formula; space group; theory; absolute difference between majority- and minority-spin VBM energies [eV]; onset of opposite-spin states above the bottom of the conduction band [eV]
C26H24Br2CuN4O8; P-1, #2; r²SCAN+rVV10; 0.02; 0.38
calcium vanadium molybdenum oxide (CaVMoO6); Cc, #9; r²SCAN+U; 1.93; 0.22
cesium lithium plutonium bromide (CsLiPuBr5); C2/c, #15; r²SCAN+U; 1.05; 1.70
In2NpBr4Cl2; C2/m; r²SCAN+U; 0.11; 0.80